r2SCAN+U run on PdNiAgO₄ (space group Imma) finished: Ag-4d N(E_F) per eV per Ag atom = 0.27, Ni-3d N(E_F) per eV per Ni atom = 0.15, Pd-4d N(E_F) per eV per Pd atom = 0.045, O-2p N(E_F) per eV per O atom = 0.15